Q: What does r²SCAN give for a chemically disordered alloy of Gd₂Ti₀.₂₅Sn₁.₇₅O₇ (Fd-3m, no. 227)?
A: The mean nearest neighbour distances (Ti–O) is 1.98 Å and the mean nearest neighbour distances (Sn–O) is 2.06 Å.

Q: What does r²SCAN give for a chemically disordered alloy of V₅S₃Se (I4/m, no. 87)?
A: The mean nearest neighbour distances (V–S) is 2.48 Å and the mean nearest neighbour distances (V–Se) is 2.58 Å.

Task: estimate the r²SCAN result for a chemically disordered alloy of Cu₂Cd₀.₅Zn₀.₅GeSe₄ (I-42m, no. 121).
Answer: mean nearest neighbour distances (Cd–Se) 2.65 Å and mean nearest neighbour distances (Zn–Se) 2.49 Å

Q: What does r²SCAN give for a chemically disordered alloy of Cu₂CdSi₀.₅Ge₀.₅S₄ (Pmn2₁, no. 31)?
A: The mean nearest neighbour distances (Si–S) is 2.15 Å and the mean nearest neighbour distances (Ge–S) is 2.24 Å.

Task: estimate the r²SCAN+U result for a chemically disordered alloy of GdNiₓFe₁₋ₓO₃ (x = 0.25) (Pnma, no. 62).
Answer: mean nearest neighbour distances (Ni–O) 2.00 Å and mean nearest neighbour distances (Fe–O) 2.01 Å

Q: What does r²SCAN give for a chemically disordered alloy of Cu₂ZnSn₀.₈₇₅Ge₀.₁₂₅S₄ (I-4, no. 82)?
A: The mean nearest neighbour distances (Sn–S) is 2.44 Å and the mean nearest neighbour distances (Ge–S) is 2.27 Å.

Q: What does r²SCAN+rVV10 give for a chemically disordered alloy of ZrₓW₁₋ₓS₂ (x = 0.619) (P-3m1, no. 164)?
A: The mean nearest neighbour distances (Zr–S) is 2.56 Å and the mean nearest neighbour distances (W–S) is 2.46 Å.

Task: estimate the r²SCAN+rVV10 result for a chemically disordered alloy of GeₓPd₁₋ₓS (x = 0.625) (Fm-3m, no. 225).
Answer: mean nearest neighbour distances (Ge–S) 2.59 Å and mean nearest neighbour distances (Pd–S) 2.56 Å

Q: What does r²SCAN give for a chemically disordered alloy of MnₓRh₁₋ₓSn₂ (x = 0.75) (I4/mcm, no. 140)?
A: The mean nearest neighbour distances (Mn–Mn) is 2.76 Å, the mean nearest neighbour distances (Mn–Rh) is 2.78 Å, the mean nearest neighbour distances (Mn–Sn) is 2.88 Å, the mean nearest neighbour distances (Rh–Rh) is 2.97 Å and the mean nearest neighbour distances (Rh–Sn) is 2.83 Å.

Q: What does r²SCAN+rVV10 give for a random alloy of MoSe1.273Te0.727 (R3m)?
A: The mean nearest neighbour distances (Mo–Se) is 2.54 Å and the mean nearest neighbour distances (Mo–Te) is 2.71 Å.

Task: estimate the r²SCAN+U result for a chemically disordered alloy of LaTiₓSc₁₋ₓO₃ (x = 0.75) (Pnma, no. 62).
Answer: mean nearest neighbour distances (Ti–O) 2.06 Å and mean nearest neighbour distances (Sc–O) 2.09 Å

Task: estimate the r²SCAN result for a random alloy of Zr0.1Hf0.9O2 (P21/c).
Answer: mean nearest neighbour distances (Zr–O) 2.16 Å and mean nearest neighbour distances (Hf–O) 2.15 Å

Task: estimate the r²SCAN result for a random alloy of Y0.75In0.25TaO4 (P2/c).
Answer: mean nearest neighbour distances (Y–O) 2.29 Å and mean nearest neighbour distances (In–O) 2.20 Å

Task: estimate the r²SCAN result for a random alloy of AgGa0.233Al0.767O2 (R-3m).
Answer: mean nearest neighbour distances (Ga–O) 1.98 Å and mean nearest neighbour distances (Al–O) 1.92 Å

Q: What does r²SCAN give for a chemically disordered alloy of WₓMo₁₋ₓSi₂ (x = 0.238) (I4/mmm, no. 139)?
A: The mean nearest neighbour distances (W–Si) is 2.61 Å and the mean nearest neighbour distances (Mo–Si) is 2.61 Å.

Q: What does r²SCAN+rVV10 give for a chemically disordered alloy of Cu0.25Ag0.75GaTe2 (I-42d)?
A: The mean nearest neighbour distances (Cu–Te) is 2.58 Å and the mean nearest neighbour distances (Ag–Te) is 2.76 Å.

Q: What does r²SCAN give for a chemically disordered alloy of Pd₁₋ₓAgₓ (x = 0.508) (Fm-3m, no. 225)?
A: The mean nearest neighbour distances (Pd–Pd) is 2.81 Å, the mean nearest neighbour distances (Pd–Ag) is 2.83 Å and the mean nearest neighbour distances (Ag–Ag) is 2.85 Å.

Task: estimate the r²SCAN result for a chemically disordered alloy of YSi₁₋ₓGaₓ (x = 0.267) (Cmcm, no. 63).
Answer: mean nearest neighbour distances (Si–Si) 2.50 Å, mean nearest neighbour distances (Si–Ga) 2.53 Å and mean nearest neighbour distances (Ga–Ga) 2.56 Å

Q: What does r²SCAN give for a chemically disordered alloy of ZrₓNb₁₋ₓO₂ (x = 0.625) (P2₁/c, no. 14)?
A: The mean nearest neighbour distances (Zr–O) is 2.16 Å and the mean nearest neighbour distances (Nb–O) is 2.12 Å.

Task: estimate the r²SCAN result for a chemically disordered alloy of Hf₀.₇₅Ti₂.₂₅Ni₂₀B₆ (Fm-3m, no. 225).
Answer: mean nearest neighbour distances (Hf–Ni) 2.53 Å, mean nearest neighbour distances (Hf–B) 2.80 Å, mean nearest neighbour distances (Ti–Ni) 2.48 Å and mean nearest neighbour distances (Ti–B) 2.80 Å

Q: What does r²SCAN give for a chemically disordered alloy of Cu₂Zn₀.₆₂₅Mg₀.₃₇₅SiS₄ (Pmn2₁, no. 31)?
A: The mean nearest neighbour distances (Zn–S) is 2.36 Å and the mean nearest neighbour distances (Mg–S) is 2.45 Å.

Task: estimate the r²SCAN result for a chemically disordered alloy of (YₓDy₁₋ₓ)₂O₃ (x = 0.75) (Ia-3, no. 206).
Answer: mean nearest neighbour distances (Y–O) 2.28 Å and mean nearest neighbour distances (Dy–O) 2.28 Å

Q: What does r²SCAN give for a random alloy of BaZr0.619Sn0.381O3 (Pm-3m)?
A: The mean nearest neighbour distances (Zr–O) is 2.10 Å and the mean nearest neighbour distances (Sn–O) is 2.07 Å.

Task: estimate the r²SCAN result for a chemically disordered alloy of YₓSn₁₋ₓMgCu₄ (x = 0.75) (F-43m, no. 216).
Answer: mean nearest neighbour distances (Y–Mg) 3.12 Å, mean nearest neighbour distances (Y–Cu) 2.96 Å, mean nearest neighbour distances (Sn–Mg) 3.00 Å and mean nearest neighbour distances (Sn–Cu) 2.95 Å

Task: estimate the r²SCAN+rVV10 result for a chemically disordered alloy of GeS₁₋ₓSeₓ (x = 0.25) (Pnma, no. 62).
Answer: mean nearest neighbour distances (Ge–S) 2.43 Å and mean nearest neighbour distances (Ge–Se) 2.55 Å

Task: estimate the r²SCAN result for a chemically disordered alloy of MgₓZn₁₋ₓSiN₂ (x = 0.5) (Pna2₁, no. 33).
Answer: mean nearest neighbour distances (Mg–N) 2.08 Å and mean nearest neighbour distances (Zn–N) 2.05 Å

Task: estimate the r²SCAN+rVV10 result for a chemically disordered alloy of Sr₁.₄₇₆Ca₁.₅₂₄SnO (Pm-3m, no. 221).
Answer: mean nearest neighbour distances (Sr–O) 2.54 Å and mean nearest neighbour distances (Ca–O) 2.43 Å

Task: estimate the r²SCAN result for a chemically disordered alloy of Ca₂Ga₁.₂₈₆Al₀.₇₁₄O₅ (Ima2, no. 46).
Answer: mean nearest neighbour distances (Ga–O) 1.94 Å and mean nearest neighbour distances (Al–O) 1.87 Å

Q: What does r²SCAN give for a chemically disordered alloy of MgₓZn₁₋ₓV₂O₆ (x = 0.143) (C2/m, no. 12)?
A: The mean nearest neighbour distances (Mg–O) is 2.12 Å and the mean nearest neighbour distances (Zn–O) is 2.13 Å.

Q: What does r²SCAN give for a chemically disordered alloy of CuAlₓIn₁₋ₓSe₂ (x = 0.125) (I-42d, no. 122)?
A: The mean nearest neighbour distances (Al–Se) is 2.43 Å and the mean nearest neighbour distances (In–Se) is 2.62 Å.

Task: estimate the r²SCAN result for a chemically disordered alloy of TaₓHf₁₋ₓAl₃ (x = 0.5) (I4/mmm, no. 139).
Answer: mean nearest neighbour distances (Ta–Al) 2.84 Å and mean nearest neighbour distances (Hf–Al) 2.87 Å

Task: estimate the r²SCAN result for a chemically disordered alloy of HfₓMg₁₋ₓB₂ (x = 0.25) (P6/mmm, no. 191).
Answer: mean nearest neighbour distances (Hf–B) 2.49 Å and mean nearest neighbour distances (Mg–B) 2.50 Å